Computed values

Q: What does HSE06 ΔSCF on r2SCAN+rVV10 geometries give for a surface Hf atom (bonded to 6 O, and to N of the adsorbate; 1.0 Å below the adsorbate-free surface's top heavy atom; one of 3 alike) beside the adsorbed product of the step Hf(NEtMe)4 → Hf(NEtMe)3* + NEtMe* on bare monoclinic-phase HfO2 (-111) substrate (adsorbate coverage of 0.76 per nm²) (remark: its lab check passed, but had no case like this; the product may have lower forms; less sure for a transition metal in a compound)?
A: The Hf 4f7/2 relative binding energy (substrate line set to zero) is 0.00 eV.